Computed values

an N vacancy with added H near the interface of Si3N4 on the polar faces of GaN, 3.9 Å into the GaN from interface 1, the Ga face, (0001), of GaN against Si3N4 by hybrid DFT (HSE06) (remark: one site in one model; the passivant doesn't stay bonded at the defect; this method missed its lab check) -> transition level above valence band of GaN (+2/0) 2.07 eV
V_Ga near the SiO₂/GaN interface on the polar faces of GaN, depth 3.9 Å in GaN, interface 2 = N-polar (000-1) GaN meeting SiO₂, 4 N nearest neighbours by hybrid DFT (HSE06) (remark: one site in one model; a metastable level; the defect moves or rebonds away from this site; this method missed its lab check) -> transition level above valence band of GaN (+1/0) 0.83 eV, transition level below conduction band of GaN (+1/0) 2.38 eV, transition level above valence band of amorphous SiO2 (+1/0) 1.90 eV, transition level below conduction band of amorphous SiO2 (+1/0) 5.57 eV
Mg on Ga's site near the interface of Al2O3 on GaN(0001), 0.6 Å into the GaN from interface 1, the Ga face, (0001), of GaN against Al2O3 by hybrid DFT (HSE06) (remark: one site in one model; this method missed its lab check) -> transition level above valence band of GaN (0/-1) 0.19 eV